DFT results

Calculations on ordered Al0.25Ga0.75P [P-43m, no. 215] (biaxially strained by +1.2% in the (001) plane) with r2SCAN meta-GGA yield a calculated smallest direct gap of 1.839 eV. Calculations on ordered Sn0.25Si0.25Ge0.5 [I-42d, no. 122] (biaxially strained by -2% in the (001) plane) with HSE06@PBE yield a calculated smallest direct gap of 1.115 eV. With GW (G0W0 from PBE), we obtain for AlB3N2As2 [Pmm2, no. 25] (under an applied pressure of 6 GPa) a calculated smallest direct gap of 0.820 eV. With PBE0, we obtain for ordered InAs0.5P0.5 [P-4m2, no. 115] a calculated smallest direct gap of 1.267 eV.